Computed values

- YNiAl2 (Cmcm), (010) slab, Y termination above 2 Al: r2SCAN work function Φ 2.66 eV
- Zr3CN2 (P-3m1), (0001) surface, ending in half a plane of Zr over N: r2SCAN mean in-plane tensile surface stress -0.3 N/m